DFT results

## HfCoRuSi2 [Cmme]
r2SCAN meta-GGA results
theoretical band gap: 0.0 eV

## ZrGeSiO6 [P2]
optB88-vdW results
theoretical band gap: 4.3 eV

## ordered GaTe0.25Se0.75 [P3m1], applied [1-100]–[0001] shear of +1.5%
PBE+D3(BJ) results
mean nearest-neighbour distance: 2.492 Å
shortest bond length from Te to its first coordination sphere: 2.620 Å
maximum first-shell bond length around tellurium: 2.622 Å

## strontium stannate (SrSnO3) [P4/mbm], under biaxial strain of -1.5% in the (001) plane
HSE06@PBE results
theoretical band gap: 3.1 eV
experimental value: unstrained SrSnO3 (Pnma): band gap 3.93 eV

## ordered W0.25Mo0.75 [Cmmm], [010] axis strained uniaxially by -1.5%
r2SCAN meta-GGA results
remark: without LO-TO splitting
highest optical phonon frequency at Γ: 264 1/cm

## SnAgSc [P-62m]
PET-OMAD-S (machine-learned potential) results
ΔEf: -0.5 eV/atom

## scheelite-type zirconium orthosilicate, +1% biaxial strain parallel to (001), zero out-of-plane strain
SevenNet-0+D3(BJ) (machine-learned potential) results
E_strain: 3.390 meV/atom
average in-plane stress (tensile positive): 5.359 GPa

## MoSeTe, nanosheet
HSE06 hybrid DFT results
theoretical minimum direct band gap: 1.918 eV

## ilmenite magnesium metatitanate
DFT (PBEsol) results
GH: 88.87 GPa
E_VRH: 227.5 GPa
single-crystal elastic constant C11: 329.0 GPa
single-crystal elastic constant C12: 143.1 GPa
single-crystal elastic constant C13: 90.54 GPa

## Ti2HfSiO8 [Pmmm], P = 7.5 GPa
r2SCAN meta-GGA results
me*: 1.06 mₑ

## Ga2ScN3 [P3m1]
PET-OMAD-S (machine-learned potential) results
ΔEf: -0.9 eV/atom

## AuAg6Co5 [P3m1]
EAM (force field) results
mean atomic volume: 15 A^3/atom